Computed values

compound	space group	system	method	remark	result
vacuum-separated HfO2 (001) slab containing 2 cation layers and constructed from the monoclinic structure (space group P21/c)	-	adsorbate density 2 H2O/26 Å² on each face	HSE06 on r2SCAN+rVV10 geometries	not checked against measurements; the bare film is only metastable; sensitive to the arrangement of H	ionisation energy minus that of the adsorbate-free film (taken from the bulk valence band edge, mean of both sides) -1.14 eV
(101) surface of α-cristobalite SiO2 with 4.9 Q³ silanols per nm²	-	reaction Y-O-H* + SiMe3(NMe2) → Y-O-SiMe3* + HNMe2 (next cycle's ligand exchange; following O-H* + YCp3 → O-Y(C5H5)2* + CpH and then O-Y(C5H5)2* + H2O → O-Y(C5H5)(OH)* + CpH and then O-Y(C5H5)(OH)* + H2O → O-Y(OH)2* + CpH; the grafted Y is bonded to three O and one OH of the surface), in-plane supercell area of 1.63 nm²	HSE06-D3(BJ)//r2SCAN+rVV10	not checked against measurements; a surface group had already gained or lost an atom, unlike in the equation; the reference surface relaxed to a lower form; the starting fragment isn't quite the equation's	ΔE_ads of the pre-reaction complex (negative when bound) -0.84 eV; energy of reaction ΔEr (reactants and products both separated) -0.98 eV; energy of the separated products relative to the separated reactants for the best site identified -1.13 eV; energy of the adsorbed products relative to the separated reactants, prior to desorption -1.32 eV; energy required to desorb the gaseous product 0.33 eV
zinc-blende AlP	F-43m	Nb on Al's site	HSE06	-	highest stable charge state 2 e; q_min (lowest stable charge state) 0.00 e
amorphous In-Ga-Zn oxide (In:Ga:Zn = 1:2:1)	-	O atom (bonded to 2 Ga and 1 Zn; 3.64 Å from the defect) at interstitial H (charge -1; as a hydroxyl; nearest metals Ga at 2.5 Å, In at 2.7 Å, In at 3.0 Å, Ga at 3.1 Å and Zn at 3.1 Å)	r2SCAN	not checked against measurements; a learned potential made the glass; it may ionize in a larger cell; metals trap two of the electrons, and in HSE06 such forms are almost never as stable as charge +1; without the cell's charged background, about 0.2 eV higher per unit of positive charge; with the core hole its sign may differ	O 1s binding energy shift in the initial-state approximation, relative to the O mean in the pristine film -0.27 eV; initial-state O 1s core-level shift (CLS) from the same atom's binding energy in the pristine structure 0.06 eV
2H-MoTe2 (P63/mmc) with F on 2.08% of the Te sites (5.4×10²⁰ cm⁻³)	-	bulk layered crystal, periodic array of neutral dopants, at the undoped r2SCAN+rVV10 lattice, site symmetry m, no spin-orbit coupling	LAK on r2SCAN+rVV10 geometries	not checked against measurements; another form is close in energy, and other methods may prefer it	F contribution to the conduction band minimum 0.6 %; CB edge exchange splitting (minority spin minus majority spin) -0.002 eV
HCOOH* → HCO* + OH* on CH2CHCHCH2-precovered Mo(110) (1.8 CH2CHCHCH2/nm²)	-	in-plane cell area 1.12 nm²	r2SCAN+rVV10//rev-vdW-DF2	not checked against measurements; the layer has a lower arrangement that the search missed	reaction energy at infinite separation of the adsorbed species -1.69 eV
diamond (Fd-3m) with Sb on 0.781% of the C sites (1.4×10²¹ cm⁻³)	-	periodic array of neutral dopants, at the undoped r2SCAN lattice, no spin-orbit coupling	LAK on r2SCAN geometries	the same calculation in HSE06 missed its lab check	Fermi level relative to the valence band maximum 4.808 eV; optical effective mass of electrons m*_opt 0.419 mₑ; unscreened plasma frequency 2.13 eV
the reaction AlH3Cl* → AlH2Cl* + H* on Al-terminated D023-ZrAl3(110)	-	-	harmonic transition-state theory on r2SCAN+rVV10//rev-vdW-DF2	the same calculation in rev-vdW-DF2 missed its lab check on barriers	log10 of the rate constant of the forward reaction in s⁻¹ at 200 °C 12.6; log10 of the rate constant of the forward reaction in s⁻¹ at 300 °C 12.8; log10 of the rate constant of the forward reaction in s⁻¹ at 400 °C 12.9; log10 of the reverse rate constant in s⁻¹ at 300 °C, per site at unit coverages 9.3
rutile GeO2 (P42/mnm) doped with Cl on 1.04% of the O sites (7.5×10²⁰ cm⁻³)	-	periodic dopants in charge state q = 0, undoped lattice parameters from r2SCAN, w/o SOC	LAK on r2SCAN geometries	the same calculation in HSE06 missed its lab check	calculated carrier-induced bandgap shift at matched electron density (undoped host, uniform neutralising background) 0.003 eV; blue shift of the absorption edge of the undoped host at the same electron concentration in jellium 1.027 eV; optical effective mass m*_opt of the dopant-free host with as many extra electrons and a uniform neutralizing background 0.415 mₑ; unscreened Drude plasma energy with the dopants replaced by jellium at the same free-electron density 1.57 eV
shorted MIM structure with VN(001) plates and a (001)-oriented P4mm BaTiO3 insulator	-	film of 16 cation layers with TiO2 bottom and BaO top terminations, rocksalt VN electrodes matched to the film in-plane lattice, sharp interfaces, monodomain	PBEsol on r2SCAN+rVV10 geometries	not checked against measurements	energy of the up-polarized state relative to the down-polarized state 0.02 J/m^2
amorphous-phase InGaZnO4 with a clean, unfunctionalized surface	-	etch step *GaCl + *O + HCl(g) → *GaCl-Cl + *O-H (HCl splitting its H-Cl bond; once the site has reacted with 1 HCl), before the step the site Ga has bonds of 1.82, 1.85 and 1.87 (to O) and 2.14 Å (to Cl), 1.16 nm² slab cell	HSE06-D3(BJ)//r2SCAN+rVV10	not checked against measurements; one patch of a glass that a learned potential made	ΔE_ads prior to reaction (< 0 when bound) -0.76 eV
the reaction CH2C(OH)CHCO* → CH2C(O)CHCO* + H* on Pt(111)	-	-	optB88-vdW//rev-vdW-DF2	not checked against measurements	reaction energy at infinite separation of the adsorbed species 0.19 eV
polar orthorhombic ZrO2 (space group Pca2_1) with 3.12% of the cations replaced by Sc and 1.56% of the anions replaced by Cl	-	zero stress, one Zr31ScO63Cl special quasirandom structure (SQS)	HSE06 on r2SCAN+rVV10 geometries	not checked against measurements	calculated band-gap energy (counting any defect levels) 5.46 eV
the aqueous oxidation of the Si-Si bond of Si(OH)3-SiF3 (a cluster model of silicon) by peracetic acid	-	3 further explicit waters, etchant at 1 mol/L, multistep oxidation	PBE0-D3(BJ)/SMD//B3LYP-D4	this method missed its lab check	Gibbs free energy of activation ΔG‡ at 25 °C for the greatest climb from the reactants or any previously reached minimum 20.9 kJ mol⁻¹; log10 of the per-bond transition state theory rate in s⁻¹ at 25 °C in 1 M etchant 9.1
shorted capacitor of wurtzite Al0.67Sc0.33N (0001) on Pt(111) and under Zr-ended ZrN(111)	-	8 cation planes thick, ordered alloy with zigzag chains of the rarer cation, fcc Pt and rock-salt ZrN strained to fit the film, abrupt single-domain model, polarized away from the top interface	PBEsol on r2SCAN+rVV10 geometries	not checked against measurements	electric field across the film thickness (negative when opposing the polarisation) 6.5 MV/cm
InMe3 adsorbed on bare zinc-blende ZnS(110)	-	molecular adsorbate, areal density 0.82 nm⁻²	RPBE-D3//r2SCAN+rVV10	the same calculation in r2SCAN+rVV10 missed its lab check	adsorption energy, defined as E(adsorbate/surface) − E(surface) − E(free adsorbate) -0.95 eV